DFT results

| formula | space group | system | functional | computed energy gap between occupied and unoccupied states [eV] |
|---|---|---|---|---|
| trigonal BaOsTeO₆ | P312, #149 | neutral Oᵢ center, simulation box of 27 atoms | PBEsol | 0.000 |